Simulation summary

hybrid DFT (HSE06) run on In4BAs3Sb2 (Cm, no. 8), under biaxial strain of +1% in the (001) plane finished: calculated smallest direct gap = 0.203 eV
MACE-MPA-0 (machine-learned potential) run on K2BaIrO5 (Immm, no. 71) finished: formation energy = -1.65 eV/atom
rev-vdW-DF2 run on CaB2F8 (P-3m1, no. 164) finished: lattice constant a = 5.638 Å, density = 2.602 g/cm³, mean distance to the nearest neighbour = 1.485 Å, shortest distance from B to its first shell of neighbours = 1.374 Å, longest distance from B to its first shell of neighbours = 1.430 Å
DFT (r2SCAN) run on NbNi2Cu3Al2 (P3m1) finished: lattice constant a = 4.024 Å, lattice constant c = 7.540 Å, density = 7.145 g/cm³, mean distance to the nearest neighbour = 2.420 Å